| Formula | Symmetry | System | Functional | Remark | Result |
|---|---|---|---|---|---|
| Al4GaP5 | No. 8 | biaxially strained by +2% in the (001) plane, cell otherwise fixed | GGA-PBEsol | - | mh* (harmonic average over directions) 0.308 m_0; elastic strain energy 9.661 meV per atom; average in-plane stress (σxx + σyy)/2 (tensile > 0) 3.730 GPa |
| Ca3AsPO8 | R3m | - | GLLB-SC | doubtful | mh* (harmonic average over directions) 2.599 m_0 |